First-principles data

We ran r²SCAN shifted to the HSE06 gap on YAB (YAl3(BO3)4) and found that its refractive index at long wavelengths is 1.71, its electronic permittivity is 2.94, its refractive index at 589 nm is 1.73, its birefringence at long wavelengths is 0.059, its birefringence at 589 nm is 0.061 and its Abbe number is 79. In experiments on YAl3(BO3)4 (R32), the refractive index is 1.7553 (at 1064 nm, in the basal plane) and the size of the birefringence is 0.068 (single crystal, at 1064 nm).
When SrLaCuSe3 (Pnma, no. 62) is calculated with r²SCAN+rVV10 shifted to the HSE06 gap, the refractive index at long wavelengths is 2.58, the electronic permittivity is 6.65, the refractive index at 589 nm is 2.84, the birefringence at long wavelengths is 0.071, the birefringence at 589 nm is 0.028 and the onset of direct absorption at 1 per μm is 2.36 eV.
When MgFeP2O7 (P-1, no. 2) is calculated with r²SCAN+U shifted to the HSE06 gap, the refractive index at long wavelengths is 1.66, the electronic permittivity is 2.74, the refractive index at 589 nm is 1.67, the birefringence at long wavelengths is 0.032, the birefringence at 589 nm is 0.034 and the Abbe number is 62.
When C14H16CoN6O4S2 (P-1, no. 2) is calculated with r²SCAN+rVV10 shifted to the HSE06 gap, the refractive index at long wavelengths is 1.73, the electronic permittivity is 3.00, the refractive index at 589 nm is 1.76, the birefringence at long wavelengths is 0.188, the birefringence at 589 nm is 0.204 and the Abbe number is 33.
When Y3BiO3 (C2/m, no. 12) is calculated with r²SCAN shifted to the HSE06 gap, the refractive index at long wavelengths is 2.98, the electronic permittivity is 8.90, the refractive index at 589 nm is 3.10, the birefringence at long wavelengths is 0.716, the birefringence at 589 nm is 0.666 and the onset of direct absorption at 1 per μm is 1.29 eV.
When Ba3CoO4 (C2/c, no. 15) is calculated with r²SCAN+U shifted to the HSE06 gap, the refractive index at long wavelengths is 1.99, the electronic permittivity is 3.95, the refractive index at 589 nm is 2.04, the birefringence at long wavelengths is 0.021, the birefringence at 589 nm is 0.022 and the Abbe number is 23.
We ran r²SCAN+U shifted to the HSE06 gap on FeV2O6 (C2/c, no. 15) and found that its refractive index at long wavelengths is 2.24, its electronic permittivity is 5.02, its refractive index at 589 nm is 2.31, its birefringence at long wavelengths is 0.168, its birefringence at 589 nm is 0.169 and its onset of direct absorption at 1 per μm is 1.89 eV.
We ran r²SCAN shifted to the HSE06 gap with spin–orbit coupling on BaAgBiS3 (P2_1/m, no. 11) and found that its refractive index at long wavelengths is 2.83, its electronic permittivity is 8.03, its refractive index at 589 nm is 3.26, its birefringence at long wavelengths is 0.137, its birefringence at 589 nm is 0.227 and its onset of direct absorption at 1 per μm is 1.83 eV.
We ran r²SCAN+rVV10 shifted to the HSE06 gap on Rb3Rh2Br9 (P6_3/mmc, no. 194) and found that its refractive index at long wavelengths is 2.05, its electronic permittivity is 4.20, its refractive index at 589 nm is 2.17, its birefringence at long wavelengths is 0.034, its birefringence at 589 nm is 0.043 and its onset of direct absorption at 1 per μm is 2.63 eV.
When C24H18CuN8O2 (P-1, no. 2) is calculated with r²SCAN+rVV10 shifted to the HSE06 gap, the refractive index at long wavelengths is 1.88, the electronic permittivity is 3.55, the refractive index at 589 nm is 1.95, the birefringence at long wavelengths is 0.478, the birefringence at 589 nm is 0.551 and the onset of direct absorption at 1 per μm is 3.26 eV.
When ZnMnAs2O7 (P2_1/c, no. 14) is calculated with r²SCAN+U shifted to the HSE06 gap, the refractive index at long wavelengths is 1.82, the electronic permittivity is 3.31, the refractive index at 589 nm is 1.85, the birefringence at long wavelengths is 0.026, the birefringence at 589 nm is 0.026 and the Abbe number is 38.
When C28H24N2S2 (P-1, no. 2) is calculated with r²SCAN+rVV10 shifted to the HSE06 gap, the refractive index at long wavelengths is 1.93, the electronic permittivity is 3.71, the refractive index at 589 nm is 2.07, the birefringence at long wavelengths is 0.420, the birefringence at 589 nm is 0.664 and the onset of direct absorption at 1 per μm is 2.93 eV.